Calculated properties

| crystal | case | method | remark | apparent barrier (transition state vs. separated reactants) [eV] | E_a from the adsorbed state [eV] | ΔE_TS, inhibited minus uninhibited surface, each at its best site [eV] | reaction energy with the products still adsorbed, referenced to the separated reactants [eV] | net reaction energy with reactants and products at infinite separation [eV] |
|---|---|---|---|---|---|---|---|---|
| amorphous HfO2 with 6.7 OH/nm² | reaction O-H* + InMe3 → O-InMe2* + CH4 (InMe3 = trimethylindium) at a full inhibitor layer of butanethiol (bound by BuSH + OH* → C4H9S* + H2O; 3.3 per nm²), less one molecule per cell,, 1.19 nm² cell | rev-vdW-DF2//r²SCAN+rVV10 | not checked against measurements; one patch of a glass that a learned potential made | -0.17 | 0.69 | 0.39 | -1.76 | -1.61 |